We ran r2SCAN+rVV10 on adsorption structure of XeF2 on bare, non-hydroxylated β-Ga2O3(010) (non-dissociative adsorption, θ = 0.73 nm⁻²) (remark: the surface is metastable, as it has a lower form; at best metastable, as a reacted form is lower in r2SCAN+rVV10) and found that its minimum F-Ga distance between adsorbate F and surface Ga is 1.96 Å and its largest adsorption-induced change in Xe-F bond length is 0.139 Å.
We ran RPBE//r2SCAN+rVV10 on the reaction O-Sn(OMe)3* + H2O → O-Sn(OH)(OMe)2* + MeOH (co-reactant's ligand exchange; following O-H* + Sn(OMe)4 → O-Sn(OMe)3* + MeOH; the grafted Sn is bonded to two O of the surface) on hydroxylated bixbyite In2O3(111) with 3.4 bridging OH/nm² (in-plane supercell area 1.78 nm²) (remark: not checked against measurements) and found that its binding energy before reaction (negative if bound) is -0.65 eV, its net reaction energy including product desorption, from separated reactants to separated products is -0.13 eV, its ΔE_rxn from the separated reactants to the separated products, at the most favourable site found is -0.09 eV, its energy change from separated reactants to products still adsorbed on the surface is 0.02 eV and its desorption energy of the gas-phase product is -0.15 eV.